α-alumina [No. 167], Zn atom occupying an Al lattice site, charge state -1; DFT (PBEsol); on-site force constant of Zn (softest direction) 8.8 eV/Å²; on-site force constant of Zn (intermediate direction) 16.2 eV/Å²; on-site force constant of Zn (stiffest direction) 16.2 eV/Å²
zinc-blende GaP [F-43m], Zn on Ga's site, charge -1; DFT (PBEsol); on-site force constant of Zn (in any direction) 7.8 eV/Å²
tetragonal rutile tin dioxide, Zn atom occupying a Sn lattice site, charge state -2; DFT (PBEsol); on-site force constant of Zn (softest direction) 5.3 eV/Å²; on-site force constant of Zn (intermediate direction) 7.4 eV/Å²; on-site force constant of Zn (stiffest direction) 11.4 eV/Å²
3C-SiC [F-43m], Zn on C's site, charge +4, Zn relaxed off the site, like an interstitial beside a vacancy; r2SCAN meta-GGA; on-site force constant of Zn (softest direction) 7.6 eV/Å²; on-site force constant of Zn (intermediate direction) 14.8 eV/Å²; on-site force constant of Zn (stiffest direction) 14.8 eV/Å²